Simulation summary

Mo₂Co₃Pt₂Ni in I4̄m2, No. 119; HSE06 (remark: doubtful: it includes the strain energy of another functional's geometry); ΔEf -0.02 eV atom⁻¹
TaRhAu in I4mm, No. 107, -3.6% (001) biaxial strain, out-of-plane dimension fixed; PBEsol; DOS near EF (about ±0.2 eV) 0.622 states/eV per atom; average band velocity magnitude at EF 3.650 10⁵ m/s; strain energy per atom 79.27 meV/atom; average in-plane stress (tensile positive) -23.83 GPa
HfTi₅Sn₂O in Cm, No. 8, lattice parameters set to Ti₅CrSn₂O values; HSE06; DOS near EF (about ±0.2 eV) 0.532 states/eV per atom
LaClAt₂ in R3m, No. 160, +3% (0001) biaxial strain, out-of-plane dimension fixed; r2SCAN+D3(BJ); calculated band-gap energy 2.17 eV
F in Cmce, No. 64, P = 6 GPa; r2SCAN+D3(BJ); V/N 10.5 A^3/atom
AgSc₄AlSe₈ in P4̄2m, No. 111; DD-r2SCANH; calculated minimum direct band gap 2.936 eV
CH₄N₂Se in P4̄2₁m, No. 113, +3% (001) biaxial strain, out-of-plane dimension fixed; vdW-DF3-opt2; calculated band-gap energy 3.27 eV
Rb₂Li₄UO₆ in P3̄m1, No. 164; GAM (remark: doubtful); harmonic mean of the directional hole effective masses 2.191 m_e
ZnO in P3m1, No. 156, +2.4% (0001) biaxial strain; BLYP; harmonic mean of the directional hole effective masses 0.505 m_e; strain energy per atom 10.97 meV/atom; average in-plane stress (tensile positive) 5.481 GPa [experimental value: unstrained ZnO (wurtzite, P63mc): hole mass 0.59 m_e (single value)]
Li₃BiO₄ in I4̄3m, No. 217; HSE06; Poisson's ratio (Voigt–Reuss–Hill average) 0.273; longitudinal acoustic velocity (polycrystalline average) 5.095 km/s; S-wave velocity of the polycrystalline material 2.848 km/s; Debye temperature ΘD from the average sound velocity 435.8 K
Pb4HgSe5 in I4/mmm; r2SCAN; DOS near EF (about ±0.2 eV) 0.058 states/eV per atom
Cs₂AuH₅ in I4mm, No. 107, -2% (001) biaxial strain; SevenNet-l3i5 (machine-learned potential); V/N 22.5 A^3/atom
Cu₂HgSiSeTe₃ in Cm, No. 8, +3% (100) biaxial strain; HSE03; calculated minimum direct band gap 0.406 eV
Cr₂GeN in P6₃/mmc, No. 194; MACE-MPA-0 (machine-learned potential); Voigt–Reuss–Hill shear modulus 66.50 GPa; Young's modulus (Voigt–Reuss–Hill average) 170.0 GPa; elastic constant C11 205.4 GPa; elastic constant C12 61.45 GPa; elastic constant C13 72.70 GPa; elastic constant C33 364.9 GPa
Ag4C4N4Te3S in Pm, +1.5% biaxial strain in the (001) plane; PBEsol; E_onset (α = 10 μm⁻¹) 2.644 eV; 589 nm reflectivity 19.86 %; real refractive index (589 nm) 2.596; real refractive index (193 nm) 1.695; imaginary refractive index (193 nm) 1.059
W₃Si₂ in P4/mbm, No. 127, +2% (001) biaxial strain; PBEsol; DOS near EF (about ±0.2 eV) 0.533 states/eV per atom; strain energy per atom 10.06 meV/atom; average in-plane stress (tensile positive) 5.406 GPa
Sc₆In₂BN in P4/mmm, No. 123; SevenNet-0 (machine-learned potential); ΔEf -0.80 eV atom⁻¹
SnMoO4 in I41md; r2SCAN; V/N 11.8 A^3/atom
Ir8Pt in I4/mmm; HSE06 (remark: without LO-TO splitting); highest Γ-point phonon frequency 202 cm^-1
Sc₃NiZn₂ in P4/mmm, No. 123; PET-OMat-S (machine-learned potential); ΔEf -0.42 eV atom⁻¹
TiMnCo₄ in F4̄3m, No. 216, -1.5% (001) biaxial strain; MACE-MPA-0 (machine-learned potential); V/N 12.1 A^3/atom
HfTa₃Cr₄ in P4/mmm, No. 123; TPSS (remark: doubtful: it includes the strain energy of another functional's geometry); ΔEf 0.06 eV atom⁻¹
AuSn₂Sb₃ in Cm, No. 8, ordered variant in Cm; r2SCAN; ΔEf 0.01 eV atom⁻¹
Pb₃Ni₂O₅ in Cmmm, No. 65; r2SCAN; magnetic moment 0.06 μB/atom